* MgSiN2 (R-3m): LDA energy relative to the Pna21 structure 203.7 meV/atom
* Sc2O3 (C2/m): r2SCAN+rVV10 energy relative to the Pna21 structure -16.78 meV/atom
* MgSiP2 (R-3m): PET-OMAD-S (machine-learned potential) energy relative to the Pna21 structure 130.9 meV/atom
* ZnGeN2 (P21/c): GGA-PBEsol energy relative to the Pna21 structure 91.59 meV/atom
* Al2O3 (R3m): rigid-ion Morse (force field) energy relative to the Pna21 structure 105.1 meV/atom
* LiInSe2 (P4/mmm): PET-OMAD-S (machine-learned potential) energy relative to the Pna21 structure 138.0 meV/atom